First-principles data

Compound  Space group  Case  Theory  Remark  Result
hydroxylated (101) surface of α-cristobalite SiO2, 4.9 OH nm⁻², all single silanols  -  reaction O-VOCl2* + H2O → O-VCl2(OH)2* (addition across a double bond; following O-H* + VOCl3 → O-VOCl2* + HCl; the grafted V is bonded to one O of the surface), slab model with a 1.63 nm² lateral cell  rev-vdW-DF2//r²SCAN+rVV10  not checked against measurements  activation barrier from the adsorbed state 1.09 eV; saddle-point energy relative to the separated reactants 0.40 eV; Ea,rev 0.03 eV
hydroxylated rutile SnO2(110) slab (OH_t = 4.7 nm⁻², OH_b = 4.7 nm⁻²) after OH→Br exchange of 9.3 nm⁻²  -  periodic surface cell, 1.29 nm² in area  r²SCAN+rVV10  sensitive to the slab's thickness  mean Bader charge of added Br bonded to 1 Sn -0.47 e; r(Br-Sn), average bond length for added Br atoms bonded to 1 Sn 2.525 Å
monoclinic hafnium oxide  -  F-In pair (F_{O}–In_{Hf}), O site surrounded by 3 Hf atoms averaging 2.08 Å away, m_tot(q = +1) = 1 μB, m_tot(q = 0) = 0 μB  HISS  the host also self-traps holes; such values missed their lab check  vertical photoionization energy for hole emission from charge state +1 2.30 eV
HfSiO4  I41/amd  Fe on Hf's site, charge +1, spin 7/2, about C1 symmetry, nucleus: O with 1 Si at 1.66 Å and 1 Hf at 2.13 Å, 2.82 Å from the atom with the most spin  PBEsol on HSE06 geometries  not a gapped ground state in this method  ¹⁷O A_iso -3.38 MHz; anisotropic part b of the ¹⁷O hyperfine interaction (A∥ = a_iso + 2b) -11.1 MHz; nuclear quadrupole coupling constant of ¹⁷O -6.78 MHz; integrated spin magnetization in the atom's Voronoi volume 0.496 electrons
vacant Si site holding 2 added H near the interface between amorphous SiO2 and the amorphous InGaZnO4 beneath it  -  at a depth of 1.8 Å in amorphous SiO2 from interface 1  HISS  one site in one model; includes a wider rearrangement of the stack; the same calculation in HSE06 missed its lab check  Fermi level above the amorphous InGaZnO4 VBM at which charge states +2 and 0 have equal formation energy 2.03 eV
amorphous In-Ga-Zn oxide (In:Ga:Zn = 1:1:2)  -  Zn atom (bonded to 6 O; to 5 O without the defect; 2.54 Å from the defect) at interstitial H (charge -1; as a hydroxyl; nearest metals Zn at 2.5 Å, Zn at 2.5 Å, Zn at 2.7 Å, Ga at 2.8 Å and In at 3.1 Å)  r2SCAN  such values missed their lab check; a learned potential made the glass; it may ionize in a larger cell; metals trap two of the electrons, and in HSE06 such forms are almost never as stable as charge +1; includes a lasting rearrangement of the glass  ⁶⁷Zn quadrupolar coupling constant C_Q -14.0 MHz; quadrupolar asymmetry 0.87
zinc oxide  P63mc  wurtzite phase, under uniaxial compressive stress in the [2-1-10] direction  r2SCAN  past the first instability in r2SCAN  lateral strain ε_lat normal to the plane containing the load axis and [0001] at 14% longitudinal compressive strain 5.6 %; lateral strain ε_lat normal to the plane containing the load axis and [0001] at 16% longitudinal compressive strain 6.2 %; lateral strain ε_lat normal to the plane containing the load axis and [0001] at 18% longitudinal compressive strain 6.9 %; lateral strain ε_lat normal to the plane containing the load axis and [0001] at 20% longitudinal compressive strain 7.6 %; lateral strain ε_lat normal to the plane containing the load axis and [0001] at 22% longitudinal compressive strain 8.1 %; lateral strain ε_lat normal to the plane containing the load axis and [0001] at 24% longitudinal compressive strain 8.6 %
monoclinic gallium oxide  -  Tc on the Ga site, charge +3, spin 1/2, on the Ga site with 4 O at a mean 1.84 Å, about Cs symmetry, nucleus: Tc with 4 O at 1.73 to 1.76 Å, part of the defect and with the most spin  DD-PBE0 on HSE06 geometries  -  integrated spin magnetization in the atom's Voronoi volume 0.696 electrons
platinum dialuminide  Fm-3m  bound I–vacancy pair, with the vacancy on the Pt site,, I coordinated by 8 Al, vacancy formation energy included, I from HI releasing H2, removed Pt referenced to elemental Pt  RPBE on rescaled r²SCAN geometries  not checked against measurements  solution energy E_sol excluding zero-point energy 3.53 eV; dissolution energy with r2SCAN zero-point correction 3.55 eV
amorphous In-Zn oxide (In:Zn = 1:5)  -  O atom (of a hydroxyl; neighbours Zn at 1.99 Å (which has 4 O), Zn at 2.04 Å (4 O), Zn at 2.10 Å (5 O); H at 0.966 Å; 0.97 Å from the defect) at interstitial H (charge +1; as a hydroxyl; nearest metals Zn at 2.3 Å, Zn at 2.4 Å, Zn at 2.4 Å, Zn at 2.5 Å and Zn at 2.9 Å), 1 eV broadening, energy scale calibrated to ZnO's measured peak  r²SCAN with half a core hole  not checked against measurements; a learned potential made the glass; includes a lasting rearrangement of the glass  O K-edge absorption intensity at the top of peak 1 of 5 (as a cross section) 1.03 Mb; cross section at the 2nd of 5 maxima in the O K-edge NEXAFS 1.01 Mb; maximum cross-section of the 3rd of 5 peaks in the O K-edge absorption spectrum 1.15 Mb; absolute height of the 4th of 5 oxygen K-edge XAS peaks 0.84 Mb; absolute height of the 5th of 5 oxygen K-edge XAS peaks 0.59 Mb
the aqueous cleavage of the Si-O bond of Si(OSiH3)F2-OSiH3 (a cluster model of SiO2) by HF2⁻  -  1 further explicit water, etchant at 1 mol/L, associative path  ωB97M-V/SMD//B3LYP-D4  this method missed its lab check; the change with temperature is unreliable; with so few waters the barrier may be far off  Gibbs energy of activation at 80 °C taken as the largest increase from the reactants or any preceding minimum 47.2 kJ/mol; log₁₀(k_TST/s⁻¹) per bond (80 °C, [etchant] = 1 M) 5.9
shorted capacitor of polar (Pca21) Hf0.5Zr0.5O2 (001) on Ti-ended TiN(111) and under Ta-ended TaN(111)  -  8 cation planes thick, ordered alloy, rock-salt TiN and rock-salt TaN strained to fit the film, abrupt single-domain model, polarization counted from cubic fluorite, polarized toward the top interface  RPBE on r²SCAN+rVV10 geometries  the same calculation in HSE06 missed its lab check  electron SBH at the interface on the tail side of the polarization vector 0.88 eV; electron Schottky barrier height with polarization pointing toward the interface 1.63 eV; p-type Schottky barrier with polarisation pointing away from the interface 3.29 eV; Φp (P pointing toward the interface) 2.54 eV
InP  F-43m  ordered alloy with Sn on 1 of 8 In sites, neutral In7SnP8 cell of symmetry F-43m, in shear on (111) along [11-2], other stresses relaxed  r2SCAN  not checked against measurements; another distortion may set in much earlier; earlier instabilities weren't tested  ideal shear strength (first maximum of the true stress) 3.60 GPa; engineering shear strain at peak shear stress 45.5 %; change in ideal shear strength relative to the pure host -24.2 %
aluminum nitride  -  Ru on the Al site, charge +2, spin 1/2, about Cs symmetry, nucleus: Ru with 4 N at 1.86 to 1.96 Å, part of the defect and with the most spin  HSE06  -  integrated spin magnetization in the atom's Voronoi volume 0.687 electrons; l = 0 projected spin population in the atom's PAW sphere 0.003 electrons; net p-electron spin within the atom's projector augmented-wave sphere -0.005 electrons; d-orbital spin population in the atom's PAW sphere 0.672 electrons; f-orbital spin population in the atom's PAW sphere -0.001 electrons
MgF2 (110)  -  reaction Mg* + 2 F* + 2 NH3(g) → Mg vacancy + Mg(NH2)2(g) + 2 HF(g) at a top Mg atom (originally bonded to 5 F), periodic surface cell, 1.58 nm² in area  ωB97M-V//r²SCAN+rVV10  r2SCAN+rVV10 missed its lab check on which materials etch  net reaction energy per atom removed 8.54 eV
gaseous TeH(iPr)  -  name: hydrido(isopropyl)tellurium  binary-encounter-Bethe (BEB) theory on G0W0 levels//ωB97X-D3(BJ)  this method missed its lab check  maximum total electron-impact ionization cross section 15.0 Å²
reaction Rh(C2H4)2(acac)* → Rh(C2H4)(acac)* + C2H4* on Rh(111) precovered with 5.7 NH per nm²  -  1.57 nm² cell, acac: acetylacetonate  rev-vdW-DF2  this method missed its lab check on clean surfaces' barriers; the barrier may be far too high, as the path may not begin at the reactant's lowest pose; DFT didn't follow the whole path; it binds differently on the clean surface; the clean surface's value is doubtful  ΔΔE_TS (covered − clean, each vs. gas phase) 2.19 eV
bare cubic TaN(100), distorted  -  surface Ta atom (bonded to 5 N, and to Si of the adsorbate; 0.6 Å below the adsorbate-free surface's top heavy atom) beside intact adsorbed Si2Cl6, coverage 0.65 per nm²  r²SCAN+rVV10  the thin slab distorts; the surface is metastable, as it has a lower form; partly dissociated, with a bond stretched by over 18%  smallest bond length d(Ta–N) 2.19 Å; longest Ta–N bond length 2.35 Å; substrate–adsorbate bond distance d(Ta–Si) 2.82 Å
defect complex of Al_In and F near the interface of amorphous HfO2 on amorphous In2O3  -  at a depth of 6.7 Å in amorphous In2O3 from interface 1  r2SCAN  one site in one model; includes a wider rearrangement of the stack; not checked against measurements  F binding energy relative to interstitial F 5.8 Å into a-In2O3, positive if bound, EF at the VBM of a-In2O3 1.60 eV; binding energy of F relative to interstitial F at 5.8 Å into the amorphous In2O3, positive for bound, EF at the a-In2O3 midgap 0.48 eV; F dissociation energy to interstitial F 5.8 Å into a-In2O3, EF at the CBM of a-In2O3 -0.14 eV
monoclinic zirconia  P21/c  C-Sc pair (C_{O}–Sc_{Zr}), charge 0, spin 1/2, on the O site with 3 Zr at a mean 2.09 Å, about C1 symmetry, nucleus: O with 3 Zr at 2.15 to 2.25 Å and 1 Sc at 2.21 Å, 2.66 Å from the atom with the most spin  HSE06  this charge is never the stable one  ¹⁷O A-tensor eigenvalue of smallest magnitude -14.5 MHz; ¹⁷O principal hyperfine coupling constant (middle by magnitude) -14.8 MHz; oxygen-17 hyperfine interaction tensor eigenvalue farthest from zero -33.4 MHz; core-polarisation term of the isotropic ¹⁷O HFCC 4.70 MHz
SiO2 on the Si3N4 substrate  -  N atom (bonded to 3 Si at 1.71 to 2.06 Å; 3.2 Å from the defect's centre; 3.2 Å into the amorphous Si3N4 from the interface) at an O vacancy (charge -1; spin moment 1 μB; 0.3 Å into the amorphous Si3N4 from the interface) in a stack  r²SCAN ΔSCF on HSE06 geometries  atoms' shifts narrowly missed their lab check; one small model of the interface; the mean of any spin-split line; the carrier is trapped on other atoms nearby  N 1s core-level shift relative to the same atom in the defect-free structure -1.51 eV
Ru(0001)-p(2×2)-O (θ = 1/4, hcp sites)  -  Cl atom (bonded to W, and to 2 Ru of the surface) of intact adsorbed WOCl4, coverage 0.99 × 10¹⁴ cm⁻²  PBEsol ΔSCF on r²SCAN+rVV10 geometries  not checked against measurements; at best metastable, as a reacted form is lower  ΔBE(Cl 2p3/2) vs. Cl bonded to W in WOCl4(g) (adsorbate-free surface work function Φ added) -1.66 eV
aqueous cleavage of the Si-O bond of Si(OH)3-OSi(CH3)3 (a cluster model of a silylated oxide or low-k film) by H3PO4  -  3 extra explicit H2O, [etchant] = 1 M, associative pathway  LC-ωPBE-D3(BJ)/SMD//B3LYP-D4  this method missed its lab check; the change with temperature is unreliable  log₁₀(k_TST/s⁻¹) per bond (80 °C, [etchant] = 1 M) 0.1; log₁₀(k_TST/s⁻¹) per bond (160 °C, [etchant] = 1 M) 0.3
amorphous InGaZnO4 of low density (5.24 g/cm³)  -  H on metal at an O vacancy holding one H (charge -1; with two electrons trapped on metals)  r2SCAN  such values missed their lab check, which had only other elements; a learned potential made the glass; some sites may ionize in a larger cell; some sites include a lasting rearrangement of the glass; most sites are probably less stable than at charge +1  ²H quadrupole coupling e²qQ/h (C_Q), average magnitude over 30 sites 0.067 MHz; smallest ²H NMR quadrupolar coupling magnitude C_Q in a set of 30 sites 0.040 MHz; max. absolute ²H QCC (C_Q, 30 sites) 0.094 MHz; ²H NQCC (C_Q) magnitude scatter (1σ, N = 30 sites) 0.015 MHz; ²H NQCC magnitude abs(C_Q), averaged over the 10 sites where it is bonded to 1 Ga and 1 Zn 0.070 MHz